At the RPBE//rev-vdW-DF2 level, the elementary step MoF5* → MoF4* + F* on β-Mo2N(001) (Mo/N termination) (remark: it probably has a faster way to split) shows an Ea from the adsorbed reactant of 0.85 eV and a transition-state energy relative to the gas-phase reactant of -3.11 eV.
At the r²SCAN+rVV10//rev-vdW-DF2 level, SiClF(ads) → SiCl(ads) + F(ads) on C54-TiSi2(131) (Si/Ti termination, a < b < c) (remark: the same calculation in rev-vdW-DF2 missed its lab check) shows an Ea from the adsorbed reactant of 0.24 eV.
According to RPBE//rev-vdW-DF2, the NiSi(111) surface reaction SiCl3N(C(CH3)(NCH(CH3)2))(CH(CH3)2) → SiCl2N(C(CH3)(NCH(CH3)2))(CH(CH3)2) + Cl (Ni/Si termination, all species adsorbed) (remark: a lower, chelated state may have been missed; the reactant is unbound in this method, so this means little) has an Ea from the adsorbed reactant of 0.95 eV.
At the rev-vdW-DF2 level, the reaction Al(iPr-amd)(CH3)* → Al(iPr-amd)* + CH3* on Al-terminated θ-CuAl2(001) (iPr-amd: N,N'-diisopropylacetamidinate) (remark: this method missed its lab check) shows an Ea from the adsorbed reactant of 0.70 eV.
At the r²SCAN+rVV10//rev-vdW-DF2 level, *CH3 → *CH2 + *H on Mo3Si(110) (Si-terminated) (remark: the same calculation in rev-vdW-DF2 missed its lab check) shows an Ea from the adsorbed reactant of 0.94 eV.
According to rev-vdW-DF2, Si3H8(ads) → SiH3SiH2(ads) + SiH3(ads) on PtSi(011) with Si termination, axes b < a < c (remark: this method missed its lab check) has an Ea from the adsorbed reactant of 0.59 eV and a transition-state energy relative to the gas-phase reactant of 0.11 eV.
According to RPBE//rev-vdW-DF2, the reaction CH3C(C)N* → CH3CC* + N* on Co(0001) has an Ea from the adsorbed reactant of 0.94 eV.
At the r²SCAN+rVV10//rev-vdW-DF2 level, HCN(a) → CN(a) + H(a) on the Ru(10-11) facet (remark: the same calculation in rev-vdW-DF2 missed its lab check) shows an Ea from the adsorbed reactant of 0.43 eV and a transition-state energy relative to the gas-phase reactant of -2.24 eV.
According to rev-vdW-DF2, BCl3(a) → BCl2(a) + Cl(a) on the Cu(111) facet (remark: this method missed its lab check) has an Ea from the adsorbed reactant of 0.19 eV and a transition-state energy relative to the gas-phase reactant of -0.22 eV.
According to r²SCAN+rVV10//rev-vdW-DF2, the reaction SiCH3* → CH3* + Si* on Si-terminated IrSi(011) (axes b < a < c) (remark: the same calculation in rev-vdW-DF2 missed its lab check) has an Ea from the adsorbed reactant of 1.31 eV.
According to r²SCAN+rVV10//rev-vdW-DF2, the reaction SiBrCH3* → SiCH3* + Br* on Si-terminated TiSi(210) (axes b < c < a) (remark: the same calculation in rev-vdW-DF2 missed its lab check) has an Ea from the adsorbed reactant of 0.23 eV.
At the rev-vdW-DF2 level, scission of CCN* into C2* and N* on the (100) face of the δ phase of Ni2Si terminated by Ni (axes b < a < c) (remark: this method missed its lab check) shows an Ea from the adsorbed reactant of 1.76 eV.
At the r²SCAN+rVV10//rev-vdW-DF2 level, WO2I2* → WO2I* + I* on the Si-terminated tetragonal WSi2(112) surface (remark: the same calculation in rev-vdW-DF2 missed its lab check; the surface itself rearranges; the saddle is mainly another motion than the bond's breaking) shows an Ea from the adsorbed reactant of 0.00 eV.
According to RPBE//rev-vdW-DF2, bond cleavage in adsorbed SiHF3 yielding SiF3* + H* on the Mo/Si termination of tetragonal MoSi2(110) (remark: it probably has a faster way to split; DFT didn't follow the whole path; an earlier saddle may be higher) has an Ea from the adsorbed reactant of 1.06 eV and a transition-state energy relative to the gas-phase reactant of 0.55 eV.
At the optB88-vdW//rev-vdW-DF2 level, the reaction Al(C2H5)2(EtCp)* → Al(C2H5)(EtCp)* + C2H5* on Al/Ir-terminated IrAl(110) (remark: the same calculation in rev-vdW-DF2 missed its lab check) shows an Ea from the adsorbed reactant of 0.58 eV and a transition-state energy relative to the gas-phase reactant of -2.49 eV.
According to r²SCAN+rVV10//rev-vdW-DF2, SiC(ads) → C(ads) + Si(ads) on Mo(321) (remark: the same calculation in rev-vdW-DF2 missed its lab check) has an Ea from the adsorbed reactant of 0.76 eV.
At the r²SCAN+rVV10//rev-vdW-DF2 level, the reaction Rh(EtCp)(cod)* → Rh(cyclo[CH2CH2CHCHCH2CHCHCH])(EtCp)* + H* on Rh(111) (cod: 1,5-cyclooctadiene) (remark: the same calculation in rev-vdW-DF2 missed its lab check; the slab's lower magnetic state isn't used) shows an Ea from the adsorbed reactant of 0.65 eV and a transition-state energy relative to the gas-phase reactant of -1.31 eV.
According to optB88-vdW//rev-vdW-DF2, the elementary step *NiI → *Ni + *I on Ni(111) (remark: the same calculation in rev-vdW-DF2 missed its lab check) has an Ea from the adsorbed reactant of 0.14 eV.
At the RPBE//rev-vdW-DF2 level, the decomposition of chemisorbed or physisorbed CH3C(C)CH3 to surface-bound CH3C(C)CH2 and H on Al/Co-terminated CoAl(110) shows an Ea from the adsorbed reactant of 1.16 eV.
According to r²SCAN+rVV10//rev-vdW-DF2, AlH2(CH2CHCH2)* → AlH2* + CH2CHCH2* on Al/Rh-terminated RhAl(110) (remark: the same calculation in rev-vdW-DF2 missed its lab check) has an Ea from the adsorbed reactant of 0.35 eV and a transition-state energy relative to the gas-phase reactant of -3.30 eV.
According to RPBE//rev-vdW-DF2, the reaction SiN(CH3)2* → N(CH3)2* + Si* on Si-terminated HfSi(210) (axes b < c < a) has an Ea from the adsorbed reactant of 0.76 eV.
At the optB88-vdW//rev-vdW-DF2 level, the reaction Ta((CH3)3CN)(N(CH3)2)2(NH)* → Ta((CH3)3CN)(N(CH3)2)2* + NH* on N-terminated ε-TaN(10-11) (remark: the same calculation in rev-vdW-DF2 missed its lab check) shows an Ea from the adsorbed reactant of 0.68 eV.
At the rev-vdW-DF2 level, the reaction CH3C(CH2)NH2* → CH2C(CH2)NH2* + H* on Si-terminated NiSi2(111) (remark: this method missed its lab check) shows an Ea from the adsorbed reactant of 0.60 eV and a transition-state energy relative to the gas-phase reactant of -0.54 eV.
At the RPBE//rev-vdW-DF2 level, *SiBr2Cl2 → *SiBr2Cl + *Cl on TaSi2(10-12) (Si-terminated) (remark: the reactant is unbound in this method, so this means little) shows an Ea from the adsorbed reactant of 0.95 eV.